We ran DD-PBE0 on H interstitial in low-density amorphous InGaZnO₄ (5.53 g/cm³) (remark: a learned potential made the glass; not checked against measurements) and found that its site-to-site standard deviation of the charge transition level ε(+1/-1) with the -1 state restricted to the hydride is 0.19 eV.
We ran r²SCAN on vacant O site in amorphous Ga–Zn oxide (Ga:Zn = 2:1) (remark: a learned potential made the glass; not checked against measurements; the RPA puts such levels lower in energy) and found that its standard deviation of the (+2/0) charge transition level over sites is 0.29 eV, its σ[ε(+2/0)] over sites, any downhill hops included for each charge state is 0.33 eV and its SD over sites of the +2/0 charge transition level, without a site change between charge states is 0.28 eV.
When O at an interstitial site in amorphous Ga-Zn oxide (Ga:Zn = 1:5 at. ratio) is calculated with HISS (remark: a learned potential made the glass; not checked against measurements, and a related check on crystals missed), the standard deviation of the (0/-2) charge transition level over sites is 0.12 eV and the σ[ε(0/-2) − EV] over sites is 0.14 eV.
We ran DD-PBE0 on H interstitial in amorphous In-Ga-Zn-O (In:Ga:Zn = 4:2:3) (remark: a learned potential made the glass; not checked against measurements) and found that its site-to-site standard deviation of the charge transition level ε(+1/-1) with the -1 state restricted to the hydride is 0.22 eV.